First-principles data

a-SiO2 (4.1 OH/nm²), band of the N-C stretch of CH3 bonded to N (mixed with the C-C stretch of CH3 bonded to C; one mode per cell) at the reacting site after the step (O)2Hf(NEtMe)2* + H2O → (O)2Hf(NEtMe)(OH)* + HNEtMe (earlier: Hf(NEtMe)4 binds at O-H and loses NEtMe as HNEtMe, then the grafted group loses NEtMe as HNEtMe to another O-H), computational cell 1.5 nm² in area by PBEsol (remark: not checked against measurements; one small patch, and a learned potential made the glass; the product may have lower forms; rough, from few k-points) → IR band intensity per simulation cell (sum over both field directions parallel to the surface) 380 km/mol
a-HfO2 (6.7 OH/nm²), band of the bend of OH bonded to two Hf (mixed with the antisymmetric Hf-O stretch of O bonded to two Hf; the 2nd highest in wavenumber of 4 such; 2 modes per cell) at the reacting site after the step O-H* + HfCl4 → O-HfCl3* + HCl, computational cell 1.2 nm² in area by r2SCAN+rVV10 (remark: not checked against measurements; one small patch, and a learned potential made the glass; the product may have lower forms) → IIR per cell (E ⊥ surface) 62 km/mol
a-InGaZnO4 (6.9 OH/nm²), band of the umbrella of CH3 bonded to Si (2 modes per cell) at the reacting site before the step O-H* + O-SiMe2(NMe2)* → (O)2SiMe2* + HNMe2 (earlier: SiMe2(NMe2)2 binds at O-H and loses NMe2 as HNMe2), computational cell 1.2 nm² in area by rev-vdW-DF2 (remark: not checked against measurements; one small patch, and a learned potential made the glass) → IIR per cell (E ⊥ surface) 17 km/mol
pristine Si(001)(2×1), band of the antisymmetric stretch of H bonded to Si and Sn (one mode per cell) at the reacting site after the step SnH4(g) → SnH3* + H* (at neighbouring atoms of two dimers in one row (bare Si and bare Ge)), computational cell 2.4 nm² in area by PBEsol (remark: not checked against measurements; the product may have lower forms) → IIR per cell (E ⊥ surface) 75 km/mol
(10-10) surface of β-Si3N4 bearing 4.5 NH2 and 4.5 NH per square nanometer, band of the Si-N stretch of NH2 bonded to Si (2 modes per cell) at the reacting site after the step N-H* + Hf(NMe2)4 → N-Hf(NMe2)3* + HNMe2, computational cell 1.3 nm² in area by PBEsol (remark: not checked against measurements; the product may have lower forms; rough, from few k-points) → IR band intensity per simulation cell (sum over both field directions parallel to the surface) 23 km/mol
hydroxylated α-Al2O3(0001), with 15.3 bridging OH per nm², band of the wag of CH2 bonded to two C (one mode per cell) at the reacting site after the step Ru(chd)(CO)3 → Ru(chd)(CO)2* + CO (chd = 1,3-cyclohexadiene), 1.4 nm² cell by r2SCAN+rVV10 (remark: not checked against measurements; the product may have lower forms) → IIR per cell (E ⊥ surface) 0.4 km/mol